crystal, space group, case, theory, remark, result
amorphous In-Zn oxide (In:Zn = 1:2), -, "O atom (bonded to 1 In and 3 Zn at 1.96 to 2.16 Å), defect-free, quenched sample 4", LAK on r²SCAN geometries, such values missed their lab check; a learned potential made the glass, ¹⁷O quadrupole coupling constant (C_Q) -1.66 MHz
Si-site Ni at the (131) twin boundary in the C54 phase of TiSi₂, -, "one solute atom per 0.73 nm², with a the shortest axis and c the longest", r²SCAN, not checked against measurements, "minimum segregation energy over all sites, relative to a substitutional site in bulk TiSi₂ (negative if bound) -1.24 eV"
zinc telluride, -, "K in an interstitial position (Kᵢ), with the pure elements as reservoirs", r²SCAN+rVV10 with HSE06 band edges, a lower state may be missing; not checked against measurements, E_form (EF at midgap) 0.78 eV; lowest-formation-energy charge state at midgap 1 e
cubic carbon, #227, "nitrogen-vacancy (NV) center (N_C–v_C), net spin 1 μB at charge 0 and 2 μB at charge -1", DD-r²SCAN, may be a broken-symmetry spin state, charge-state transition level (0/-) referenced to the VBM 2.81 eV; charge-state transition level (0/-) under the CBM 2.78 eV
IrSi, Pnma, "dissolved Os, rich limits set by the pure elements or spontaneous vacancies, ignoring other compounds", r²SCAN, not checked against measurements, "equilibrium interstitial diffusion activation energy Q in the Ir-rich limit, measured from its lowest-energy site 4.04 eV; equilibrium interstitial diffusion activation energy Q in the Si-rich limit, measured from its lowest-energy site 5.50 eV"
rutile tin dioxide, -, "complex formed by Ga at the Sn position and Nb at the Sn position (Ga_Sn–Nb_Sn), in its lowest form at each charge", HSEsol, not checked against measurements, "relaxation volume of the defect with charge +1, electron chemical potential at the VBM -5.3 Å3; ΔV_rel (q = +1, EF = EC) 3.3 Å3"
polar α-In₂Se₃-type monolayer Al₂Te₃ covered with a monolayer of PtS₂, -, "2×2 on √3×√3 cells, rotated by 30°, the polar layer strained to fit, the polar layer's dipole towards PtS2, which lies on its fourfold side", r²SCAN+rVV10, "not checked against measurements; rough, as the gap is nearly or fully closed", CBM of PtS₂ relative to the CBM of the polar layer -1.170 eV; EC of PtS₂ relative to E_vac on the polar-layer side of the stack -5.809 eV
amorphous In-Ga-Zn-O (In:Ga:Zn = 1:3:6), -, "Zn atom (bonded to 4 O at 1.96 to 2.09 Å), defect-free, quenched sample 6", LAK on r²SCAN geometries, such values missed their lab check; a learned potential made the glass, ⁶⁷Zn NQCC (C_Q) 48.4 MHz